substitutional Sb on Si sites at the WSi<sub>2</sub>(110)/TiN(111) interface (tetragonal WSi<sub>2</sub>, N-terminated TiN), solute coverage 1 atom per 0.71 nm², 4:9 coincidence cell, 0.2° rotation, TiN strained 1.2% and 0.4% by r2SCAN (remark: not checked against measurements; an idealized interface, with no sites tried inside the TiN; the fracture surfaces are metastable) => free-surface segregation energy from a substitutional site in bulk WSi2 (negative if bound) (solute on the WSi2 fracture surface) -3.83 eV